Simulation summary

DFT-r2SCAN predicts that PtSiS [Pca2₁] has a formation energy of -0.83 eV per atom.